Calculated properties

When an O atom (bonded to 2 In, 1 Ga and 1 Zn; 2.56 Å from the defect) at interstitial H (charge -1; as H on metal; nearest metals Ga at 1.7 Å, Zn at 1.8 Å, Ga at 2.5 Å, In at 2.9 Å and In at 3.2 Å) in a-InGaZnO₄ cooled at a rate of 3 × 10¹² K/s is calculated with LAK on r2SCAN geometries (remark: such values missed their lab check; a learned potential made the glass; usually not the lowest form at this charge), the ¹⁷O NMR quadrupolar coupling parameter C_Q is -0.96 MHz.
When an O atom (bonded to 2 In and 2 Ga; 2.73 Å from the defect) at an O vacancy (charge +2; the missing O was bonded to 1 In and 2 Ga; nearest metals Ga at 2.3 Å, Ga at 2.3 Å, Ga at 2.6 Å, Ga at 2.8 Å and In at 3.1 Å) in amorphous indium-gallium oxide (1:1 In:Ga) is calculated with r2SCAN meta-GGA (remark: such values missed their lab check; a learned potential made the glass), the ¹⁷O NMR quadrupolar coupling parameter C_Q is 3.58 MHz and the electric field gradient asymmetry parameter is 0.81.
We ran r2SCAN with semicore states on an O atom (bonded to 2 In and 2 Zn at 2.01 to 2.23 Å) in amorphous In-Ga-Zn oxide (In:Ga:Zn = 3:1:2) (defect-free, quenched sample 7) (remark: such values missed their lab check; a learned potential made the glass) and found that its ¹⁷O NMR quadrupolar coupling parameter C_Q is 1.57 MHz.
We ran HSE06 on r2SCAN geometries on an O atom (bonded to 3 In and 1 Ga; 3.88 Å from the defect) at an O vacancy holding two H (charge +2; as one H on metal and a hydroxyl; the missing O was bonded to 4 In; nearest metals In at 2.1 Å, In at 2.2 Å, In at 2.3 Å, In at 2.6 Å and In at 3.6 Å) in amorphous indium-gallium oxide (2:1 In:Ga) (remark: such values missed their lab check; a learned potential made the glass) and found that its ¹⁷O NMR quadrupolar coupling parameter C_Q is 1.50 MHz.
We ran r2SCAN meta-GGA on an O atom (bonded to 1 In, 1 Ga and 1 Zn; 2.50 Å from the defect) at an O vacancy holding two H (charge 0; as two H on metals; the missing O was bonded to 3 In; nearest metals In at 2.0 Å, In at 2.2 Å, In at 2.3 Å, Ga at 3.0 Å and Zn at 3.1 Å) in amorphous oxide with a metal composition of In:Ga:Zn = 4:2:3 (remark: such values missed their lab check; a learned potential made the glass) and found that its ¹⁷O NMR quadrupolar coupling parameter C_Q is 5.03 MHz and its electric field gradient asymmetry parameter is 0.80.
When an O atom (bonded to 2 In and 1 Zn; 3.81 Å from the defect) at an O vacancy holding two H (charge +2; as one H on metal and a hydroxyl; the missing O was bonded to 3 In and 1 Zn; nearest metals Zn at 1.8 Å, In at 2.1 Å, In at 2.4 Å, In at 2.4 Å and Ga at 3.8 Å) in amorphous In-Ga-Zn oxide (In:Ga:Zn = 2:1:1) is calculated with r2SCAN meta-GGA (remark: such values missed their lab check; a learned potential made the glass), the ¹⁷O NMR quadrupolar coupling parameter C_Q is 4.32 MHz and the electric field gradient asymmetry parameter is 0.45.
We ran r2SCAN meta-GGA on an O atom (bonded to 1 In, 1 Ga and 2 Zn; 3.97 Å from the defect) at interstitial H (charge +1; as a hydroxyl; nearest metals Ga at 2.4 Å, Zn at 2.6 Å, In at 2.6 Å, Ga at 3.1 Å and Ga at 3.5 Å) in amorphous oxide with a metal composition of In:Ga:Zn = 1:1:4 (remark: such values missed their lab check; a learned potential made the glass; the sign means little, as η is near 1) and found that its ¹⁷O NMR quadrupolar coupling parameter C_Q is 2.81 MHz and its electric field gradient asymmetry parameter is 0.98.
We ran r2SCAN meta-GGA on an O atom (bonded to 3 Zn; 2.95 Å from the defect) at interstitial H (charge -1; as a hydroxyl; nearest metals Zn at 2.3 Å, Zn at 2.3 Å, Zn at 2.4 Å, Zn at 2.5 Å and Zn at 2.7 Å) in amorphous indium-zinc oxide (1:3 In:Zn) (remark: such values missed their lab check; a learned potential made the glass; it may ionize in a larger cell; metals trap two of the electrons, and in HSE06 such forms are almost never as stable as charge +1; includes a lasting rearrangement of the glass) and found that its ¹⁷O NMR quadrupolar coupling parameter C_Q is 3.36 MHz and its electric field gradient asymmetry parameter is 0.74.
When an O atom (bonded to 1 In and 3 Zn at 1.97 to 2.21 Å) in amorphous indium-zinc oxide (1:1 In:Zn) (melt-quench model no. 3, without defects) is calculated with HSE06 on r2SCAN geometries (remark: such values missed their lab check; a learned potential made the glass), the ¹⁷O NMR quadrupolar coupling parameter C_Q is -1.78 MHz.
We ran HSE06 on r2SCAN geometries on an O atom (bonded to 3 Ga; 3.01 Å from the defect) (the lower in coupling of 2 such) at an O vacancy holding two H (charge 0; as two H on metals; the missing O was bonded to 3 Ga; nearest metals Ga at 1.8 Å, Ga at 1.8 Å, Ga at 2.5 Å, Ga at 3.1 Å and Ga at 3.5 Å) in Ga₂O₃ with an amorphous structure (remark: such values missed their lab check; a learned potential made the glass) and found that its ¹⁷O NMR quadrupolar coupling parameter C_Q is 5.76 MHz.
We ran r2SCAN meta-GGA on an O atom (bonded to 2 Ga and 1 Zn; 3.48 Å from the defect) at an O vacancy (charge +2; the missing O was bonded to 2 Ga and 2 Zn; nearest metals Ga at 1.8 Å, Ga at 2.4 Å, Zn at 2.5 Å, Zn at 2.8 Å and Zn at 2.8 Å) in amorphous gallium-zinc oxide (1:1 Ga:Zn) (remark: such values missed their lab check; a learned potential made the glass; includes a lasting rearrangement of the glass) and found that its ¹⁷O NMR quadrupolar coupling parameter C_Q is 4.39 MHz and its electric field gradient asymmetry parameter is 0.46.
We ran r2SCAN meta-GGA on an O atom (bonded to 1 In and 3 Zn; 3.28 Å from the defect) at an O vacancy holding one H (charge -1; as H on metal; the missing O was bonded to 4 Zn; nearest metals Zn at 1.8 Å, Zn at 1.9 Å, Zn at 2.2 Å, Zn at 2.8 Å and Zn at 3.4 Å) in amorphous indium-zinc oxide (1:5 In:Zn) (remark: such values missed their lab check; a learned potential made the glass; it may ionize in a larger cell; metals trap two of the electrons, and in HSE06 such forms are almost never as stable as charge +1) and found that its ¹⁷O NMR quadrupolar coupling parameter C_Q is 5.64 MHz and its electric field gradient asymmetry parameter is 0.34.